Task: estimate the vdW-DF-cx result for neutral H in an interstitial position in Mn6N (C2/m, no. 12) (periodic cell with 28 atoms).
Answer: DOS within ~0.4 eV of E_F 1.114 states/eV per atom

Task: estimate the HSE12s result for Pb4Li4YGdCa2 (C2/m, no. 12).
Answer: DOS within ~0.4 eV of E_F 0.340 states/eV per atom, spin polarisation in the vicinity of the Fermi level -3.45 % and largest on-site spin moment 7.197 μ_B

Q: What does DFT (r2SCAN) give for W substituting for Hf (site 2 of 2) in Hf4SnAsN2 (P-6m2) (1 in 16)?
A: The DOS within ~0.4 eV of E_F is 0.357 states/eV per atom.

Q: What does DFT (r2SCAN) give for vanadium on the Fe site in cubic FeSrO3 (1-in-7 replacement)?
A: The DOS within ~0.4 eV of E_F is 0.164 states/eV per atom, the spin polarisation in the vicinity of the Fermi level is 3.44 %, the total spin magnetic moment of the cell is 24.09 μ_B and the largest on-site spin moment is 3.374 μ_B.

Task: estimate the DFT-PBEsol result for ZrTiW2Si8 (C222).
Answer: DOS within ~0.4 eV of E_F 0.348 states/eV per atom

Task: estimate the DFT (r2SCAN) result for AlIn5N3As3 (P31m, no. 157).
Answer: DOS within ~0.4 eV of E_F 0.189 states/eV per atom

Q: What does hybrid DFT (HSE06) give for Hf substituting for Au in Au3Cu (Pm-3m) (16.7% Hf)?
A: The DOS within ~0.4 eV of E_F is 0.397 states/eV per atom.

Task: estimate the hybrid DFT (HSE06) result for Ga on the Pt site in Pd3Pt (P-6m2, no. 187) (1-in-9 replacement).
Answer: DOS within ~0.4 eV of E_F 1.170 states/eV per atom

Q: What does optPBE-vdW give for ordered Hf0.5Ti0.5Se2 (P2/m, no. 10)?
A: The DOS within ~0.4 eV of E_F is 0.283 states/eV per atom and the ΔE_mix vs. P-3m1 HfSe2 and P-3m1 TiSe2 is 15.38 meV atom⁻¹.

Task: estimate the r2SCAN+rVV10 result for As on the Se site (site 2 of 4) in RuTa3Se8 (Cm, no. 8) (1-in-16 replacement).
Answer: DOS within ~0.4 eV of E_F 0.410 states/eV per atom

Task: estimate the hybrid DFT (HSE06) result for Zn2Co2Cr (I4/mmm, no. 139).
Answer: DOS within ~0.4 eV of E_F 0.452 states/eV per atom

Q: What does GFN1-xTB (tight binding) give for AlTi8S9 (R3m, no. 160) (distant dopant pair)?
A: The DOS within ~0.4 eV of E_F is 2.328 states/eV per atom.